tin vanadium oxide (SnV6O12) (space group I4/m), along: 0 0 1 | r2SCAN+U | c-axis ideal tensile strength σ_ideal: 18.9 GPa | tensile strain at maximum stress: 12 %